DFT results

Q: What does PBE+U give for Ba2 Mn1 O6 Re1 (Fm-3m)?
A: The theoretical gap between filled and empty bands at the mesh's k-points, which can be wider than the band gap (0 if under 0.1 eV) is 0.00 eV.

Q: What does DFT (r2SCAN) give for Al5 Au1 Ni2 (P2)?
A: The density is 6.694 g/cm³, the mean distance to the nearest neighbour is 2.572 Å, the lattice constant a is 4.643 Å, the lattice constant b is 5.286 Å, the lattice constant c is 4.727 Å and the β of the conventional cell is 106.1 °.

Q: What does DFT (r2SCAN) give for As1 Ga5 In1 Sb5 (P3m1)?
A: The lattice constant a is 4.335 Å, the lattice constant c is 21.23 Å, the density is 5.513 g/cm³ and the mean distance to the nearest neighbour is 2.622 Å.

Q: What does r2SCAN+D3(BJ) give for C3H6O (P2_1/c)?
A: The formation energy is -0.33 eV per atom.